Simulation summary

Fr4Na3LiTe4 (space group I-42m) was studied in r²SCANh, where its calculated band gap Eg equals 2.71 eV.
VSn2TaTe8 (space group P2/m) was studied in vdW-DF-cx, where its calculated band gap Eg equals 0.00 eV.